First-principles data

rhombohedral CdUO4
functional: HSE
calculated bandgap: 3.5 eV